DFT results

A free-standing 2D crystal of FeOCl was studied in r²SCAN (remark: not the ground state), where its highest spin magnetic moment among all atomic sites equals 3.890 μB.
Within GGA-PBEsol, Cd<sub>3</sub>Mg<sub>4</sub>S<sub>4</sub>Se<sub>3</sub> (R3m, no. 160) is found to have a directional harmonic mean hole mass ⟨1/m<sub>h</sub>*⟩⁻¹ of 0.436 mₑ.
Within GGA-PBEsol, Cd<sub>6</sub>S<sub>3</sub>Se<sub>2</sub>Te (Cm, no. 8) is found to have a lattice parameter along the a axis of 15.74 Å, a b-axis lattice constant of 4.268 Å, a c of 10.14 Å, a mass per unit volume of 5.340 g/cm3, a mean distance to the closest neighbouring atom of 2.569 Å and a cell angle beta (conventional cell) of 105.4 °.
Within PBE+SOC, TaW<sub>2</sub>Nb (F-43m, no. 216) is found to have an E<sub>f</sub> of -0.05 eV per atom.